Simulation summary

Task: estimate the r²SCAN result for La4AlInO (space group I4mm).
Answer: theoretical density 5.676 g cm⁻³, average nearest-neighbour interatomic distance 2.802 Å, a 4.886 Å, c lattice constant 17.48 Å, mean nearest-neighbour (NN) distance of aluminum for a coordination number of 9 3.388 Å and mean nearest-neighbour (NN) distance of indium for a coordination number of 9 3.502 Å

Task: estimate the GGA-PBEsol result for the (11-20) surface of InCrO2 (space group R-3m) (9.0 Å film) (remark: doubtful).
Answer: DOS within ~0.2 eV of E_F 0.376 states/eV per atom

Q: What does HSE give for a GdCu(110) slab (space group Pm-3m) (7.3 Å thick film) (remark: doubtful: it includes the strain energy of another functional's geometry)?
A: The surface energy γ is 1.02 J/m^2.

Q: What does PET-OMat-S (machine-learned potential) give for an Y3Te2S2(001) slab (space group C2/m) (7.2 Å thick film)?
A: The surface energy γ is 0.31 J/m^2.

Task: estimate the HSE result for an ordered In0.8Ga0.2Te(010) slab (space group Immm) (9.2 Å thick film) (remark: doubtful).
Answer: DOS within ~0.2 eV of E_F 0.271 states/eV per atom

Task: estimate the PET-OMat-S (machine-learned potential) result for a ZrNiAl(10-10) slab (space group P-62m) (11.8 Å thick film).
Answer: surface energy γ 1.96 J/m^2

Task: estimate the r²SCAN result for InGa3Al2N6 (space group C2).
Answer: a 10.11 Å, b 4.542 Å and c lattice constant 6.410 Å

Task: estimate the GGA-PBEsol result for SrMgAuAg (space group R3m).
Answer: softest optical mode frequency at q = 0 (negative if unstable) 79.69 cm⁻¹

Q: What does HSE give for Bi substituting for V in a sheet of TiV2Se6 (1 in 6)?
A: The total magnetic moment per cell is 7.428 μ_B and the largest on-site spin moment is 1.816 μ_B.

Q: What does optB88-vdW give for the (010) surface of Sr2SbSnP (space group P21/m) (4.4 Å film)?
A: The ionisation energy is 4.06 eV.

Task: estimate the LDA result for a titanium-on-niobium substitution (Ti_Nb) (site 3 of 4) in ordered Ta0.375Nb0.625P (space group Amm2) (1/10 substitution) (remark: doubtful: it includes the strain energy of another functional's geometry).
Answer: substitutional energy -0.14 eV

Task: estimate the PBEsol+DMFT result for CoGeO3 (space group C2/c).
Answer: max. long-lived d moment (PM state) 2.888 μ_B and maximum short-time (τ = 0) d-shell moment 2.909 μ_B

Task: estimate the HSE result for a neutral lead vacancy (V_Pb) (site 1 of 2) in Pb2CdSnTe4 (space group R3m) (32-atom supercell).
Answer: computed largest energy gap near the Fermi level 0.581 eV and computed ε(lowest unoccupied) − ε(highest occupied) 0.171 eV

Q: What does HSE give for a bismuth-on-sulfur substitution (Bi_S) (next to 1 Co and 3 Ni) in FeCoNi4S8 (space group I-4m2) (1/16 substitution)?
A: The DOS within ~0.4 eV of E_F is 0.335 states/eV per atom.

Task: estimate the r²SCAN+SOC result for the (001) surface of β-LiSn (space group I41/amd) (17.1 Å film).
Answer: DOS within ~0.2 eV of E_F 0.361 states/eV per atom

Task: estimate the HSE result for a neutral aluminum vacancy (V_Al) (4-fold site) in Al4Ta2C5 (space group C2/m) (33-atom supercell).
Answer: DOS within ~0.4 eV of E_F 0.242 states/eV per atom

Task: estimate the r²SCAN+D3(BJ) result for a freestanding sheet of C3NH5Br (space group P-1) (2 layers thick) (remark: doubtful).
Answer: direction-averaged hole mass m_h (harmonic mean) 6.673 mₑ

Task: estimate the HSE result for B1 InAs.
Answer: DOS within ~0.2 eV of E_F 0.494 states/eV per atom and average Fermi velocity 8.722 10⁵ m/s

Q: What does HSE give for a TiNb2Cu(110) slab (space group P4mm) (6.9 Å thick film)?
A: The computed bandgap is 0.00 eV.

Task: estimate the GGA-PBEsol result for the (110) surface of SnTe3 (space group P4/mmm) (9.4 Å film).
Answer: work function Φ 4.30 eV

Q: What does HSE give for In2CuCl2Br2 (space group I4/mmm)?
A: The computed bandgap is 0.00 eV.

Task: estimate the GGA-PBEsol result for a neutral selenium vacancy (V_Se) in Pd2AgSe4 (space group Fd-3m) (56-atom simulation cell, with respect to the elemental phases) (remark: doubtful).
Answer: formation enthalpy 1.51 eV

Q: What does r²SCAN give for TaW3Se7Te (space group P3m1) (remark: doubtful: the cells may be in different spin or electronic states, so their differences needn't come from the stated change)?
A: The DOS within ~0.4 eV of E_F is 0.244 states/eV per atom.

Task: estimate the BLYP result for NaLiCO3 (space group P63/mmc).
Answer: electron effective mass m* 0.76 mₑ